Simulation summary

With r2SCAN, we obtain for IrCo7 (Fm-3m, no. 225) (in the IrRh7 lattice) a magnetic moment per atom of 1.9 Bohr magnetons per atom.
Calculations on MnO (Cmc2_1, no. 36) with r2SCAN+rVV10 yield a magnetic moment per atom of 0.0 Bohr magnetons per atom.